DFT results

Pb4Sn3Se2Te5 (space group Cm), neutral Te vacancy (site 3 of 5), 42-atom cell, from the pure elements / DFT-HSE06 (remark: doubtful: it includes the strain energy of another functional's geometry) / E_form: 2.18 eV